When In₆GaP₇ [R3] is calculated with MACE-MPA-0 (machine-learned potential), the volume is 25.8 Å³/atom.